DFT results

| Compound | System | Method | Remark | ΔBE(O 1s) vs. gas-phase H$_2$O (reference O bonded to 2 H) [eV] |
|---|---|---|---|---|
| monoclinic HfO$_2$($\bar{1}$11) hydroxylated to 2.3 bridged and 2.3 terminal OH groups/nm² | O atom (in C8H21HfN2O; bonded to H and Hf, and to Hf of the surface; donating an H bond to O) of the adsorbed product of the step O-Hf(NEt2)3* + H2O → O-Hf(NEt2)2(OH)* + HNEt2 (earlier: Hf(NEt2)4 binds at O-H and loses NEt2 as HNEt2), coverage = 0.76/nm2 | PBEsol ΔSCF on r²SCAN+rVV10 geometries | not checked against measurements; the product may have lower forms | -3.21 |